DFT results

Crystal  Space group  Case  Theory  Contact hyperfine field at Fe [T]
Nb12Mn3Fe  Fm-3  element: Fe  r²SCAN, contact part  3.6